DFT results

At the r²SCAN ΔSCF level, an O atom (neighbours Ga at 1.92 Å (which has 4 O), Zn at 1.99 Å (4 O), Zn at 2.06 Å (4 O), In at 2.28 Å (6 O); 2.36 Å from the defect) at an O vacancy holding one H (charge +1; as H on metal; the missing O was bonded to 2 Ga and 1 Zn; nearest metals Ga at 1.7 Å, Ga at 1.9 Å, Zn at 2.0 Å, In at 3.2 Å and Zn at 3.4 Å) in amorphous phase of In-Ga-Zn-O with 1:1:2 cation stoichiometry (remark: not checked against measurements; a learned potential made the glass; without the cell's charged background, about 0.2 eV higher per unit of positive charge) shows an E_B(O 1s) − ⟨E_B(O 1s, defect-free film)⟩ of 0.35 eV.
At the DD-PBE0 on HSE06 geometries level, Cl on the C site in 4H-SiC (4H polytype, charge 0, spin 1/2, on the hexagonal site of C, about Cs symmetry, nucleus: Si with 4 C at 1.88 to 1.91 Å and 1 Si at 2.64 Å, 2.64 Å from the atom with the most spin, mean of 2 alike) (remark: the isotropic part lacks core polarization) shows an isotropic hyperfine constant a(²⁹Si) of -22.5 MHz and an A_dip(²⁹Si) (A∥ = A_iso + 2A_dip) of -1.26 MHz.
According to ωB97M-V without VV10//ωB97X-D3(BJ), gaseous BuPO3H2 (name: butylphosphonic acid) has a dipole moment of 1.51 D and an isotropic static electronic polarizability of 12.5 Å³.
According to ωB97M-V//ωB97X-D3(BJ), the gas-phase dissociation Si(OMe)3(StBu) → Si(OMe)2(StBu) + OCH3 (remark: not checked against measurements) has a bond dissociation energy at 0 K of 5.21 eV.
According to optB88-vdW//r²SCAN+rVV10, the reaction Mo(C6H6)2 → Mo(C6H6)* + C6H6 on H-terminated Si(100)-(2×1), one H per surface dimer atom (simulation cell cross-section 1.18 nm²) (remark: not checked against measurements; a structure isn't fully relaxed; other bonds change too) has a reaction energy before product desorption, relative to the separated reactants of -0.22 eV and an overall energy change of reaction from isolated reactants to isolated products of 0.27 eV.
According to r²SCAN, diffusion of the Cr_Ti-V_Ti complex in C54 TiSi2 [Fddd] (path: the lowest for long-range travel along one line) (remark: a rival form or path lies close; not checked against measurements) has a lowest principal value of the migration dipole tensor, P_saddle − ⟨P_ground⟩ with the ground state averaged over its orientations (positive when it dilates the lattice) of -1.9 eV, a middle principal value of the elastic dipole difference between the transition state and the orientational average of the ground state, positive for expansion of 10.1 eV and a largest principal value of the saddle-point elastic dipole tensor relative to the orientationally averaged ground-state dipole tensor (positive for lattice expansion) of 18.0 eV.
According to HSE06 on r²SCAN geometries, an H atom (neighbours Zn at 1.77 Å (which has 3 O), In at 1.88 Å (4 O); nearest O at 2.80 and 2.83 Å) at an O vacancy holding one H (charge 0; as H on metal; the missing O was bonded to 1 In, 1 Ga and 1 Zn; nearest metals In at 1.7 Å, Zn at 2.2 Å, Zn at 3.2 Å, In at 3.4 Å and Ga at 3.4 Å) in low-density non-crystalline InGaZnO4 (mass density 4.75 g/cm³) (remark: a learned potential made the glass; this form is never the stable one in HSE06) has a s-orbital spin population in the atom's PAW sphere of 0.005 electrons.
At the RPBE-D3//r²SCAN+rVV10 level, SiHMe3 adsorbed on bare AlN(10-10) (coverage 1.08 per nm², reacted: split into SiC2H7 (on Al and N) and CH3 (on Al), 1 Si-C bond opened) (remark: not checked against measurements; other products may be lower) shows a reaction energy for chemisorption from the gas, with reaction at the surface (negative = exothermic) of -2.62 eV.
At the r²SCAN+rVV10 level, the reaction Si-O + H2 → Si-H + H-O of one molecule with one Si-O bond in glassy HfSiO4 (at one 1.65 Å bond picked as typical, with the attacked Si bonded to 4 O, and the leaving O to 1 Si and 2 Hf at angles of 95° and 127° to the bond, in the product) (remark: a learned potential made the glass; other bonds change too) shows an interatomic distance from the attacked Si center to the leaving-group O of 2.79 Å, an internuclear distance r between the target silicon and the molecule's hydrogen atom that attacks it of 1.47 Å, a H(attacking)–H(transferred) distance of 1.88 Å and a distance between the leaving O and the transferred H of 0.98 Å.
At the B2GP-PLYP-D3(BJ)//ωB97X-D3(BJ) level, the process e⁻ + SiCl2(NiPr2) → SiCl2⁻ + NiPr2 (DEA, gas phase) (remark: not checked against measurements) shows a thermochemical threshold at 0 K of 1.10 eV.
According to RPBE, cubic Ta [Im-3m] ([111] tensile test under a steady hydrostatic tensile preload of 2 GPa, otherwise free to deform, stress and strain zeroed after preloading) (remark: past the first instability in r2SCAN) has a true stress at 20% elongation of 19.2 GPa, a true stress at 22.5% elongation of 20.9 GPa, a true stress at 25% elongation of 22.4 GPa, a true stress at 27.5% elongation of 23.7 GPa, a true stress at 30% elongation of 24.8 GPa and a true stress at 32.5% elongation of 25.4 GPa.
According to HSE06 on r²SCAN geometries, a Zn atom (bonded to 5 O at 2.06 to 2.14 Å) in amorphous In-Zn oxide (In:Zn = 1:3) (defect-free, quenched sample 4) (remark: such values missed their lab check; a learned potential made the glass) has a QCC C_Q for Zn-67 of 14.6 MHz.
According to r²SCAN with HSE06 band edges, Ti on the Zr site in orthorhombic HfZrO4 [Cmmm] (using elemental reference phases for the atomic chemical potentials) (remark: not checked against measurements) has a formation energy for E_F in the middle of the band gap of 1.42 eV and an energetically most favorable charge state, Fermi level halfway between VBM and CBM of 0.00 e.
According to CCSD(T)//ωB97X-D3(BJ), the reaction AlF2(g) + e⁻ → AlF⁺(g) + F⁻(g) + e⁻ (remark: not checked against measurements) has a thermochemical threshold at 0 K of 10.85 eV.
According to RPBE on r²SCAN+rVV10 geometries, single Bi atom on free-standing ML 1H-MoS2 with a pair of nearest-neighbour vacant S columns (remark: the same calculation in r2SCAN+rVV10 missed its lab check) has a maximum binding energy over all sites, relative to the free atom (positive = bound) of 2.15 eV, an E_TS − E_free atom for penetration through the sheet of 1.90 eV, an energy relative to an adatom on the pristine sheet at its deepest site of -2.20 eV and a transition-state energy of through-layer migration, adatom on the pristine layer as reference of 1.85 eV.
According to HSE, interstitial Cl in zinc-blende AlAs [F-43m] (remark: a lower state may be missing; this method missed its lab check) has a most positive stable charge state of 1 e and a lowest stable charge state q of -1 e.